hexagonal TiAl2 (P6_3/mmc), Ti-site vanadium, 1-in-12 replacement
functional: r2SCAN+rVV10
density of states within about 0.4 eV of the Fermi level: 0.427 states/eV per atom

tetragonal CaLa2Pd2 (P4/mbm), neutral Ca self-interstitial, 30-atom cell, μi = μi(pure element)
functional: r2SCAN+SOC
remark: doubtful: it includes the strain energy of another functional's geometry
formation energy: 2.42 eV

monoclinic SrCaTa2N2O4 (Pm)
functional: AM05
volume: 12.9 Å³ per atom

monoclinic In4HgTe3 (P2/c)
functional: HSE06 hybrid DFT
remark: doubtful: it includes the strain energy of another functional's geometry
formation energy: -0.26 eV per atom

2H-NbS2 (P6_3/mmc), Nb-site Au, 1-in-8 replacement
functional: SCAN
remark: doubtful: the cells may differ in a second way, such as a distortion that only some of them made, so their differences needn't come from the stated change
density of states within about 0.4 eV of the Fermi level: 0.426 states/eV per atom

CoNi2Al2, (10-11) slab, about 9 Å thick, orientation given in the ordered crystal's axes, with copper in place of the outermost aluminum
functional: HSE06 hybrid DFT
remark: doubtful
work function: 4.23 eV

(0 1 0)-oriented monoclinic NbRh surface (P2_1/m), 6.8 Å thick film
functional: DFT-LDA
work function: 4.85 eV

(1 1 0)-oriented cubic Li2O surface (Fm-3m), 8.1 Å thick film
functional: GW (G0W0 from PBE)
remark: doubtful
calculated smallest direct gap: 5.873 eV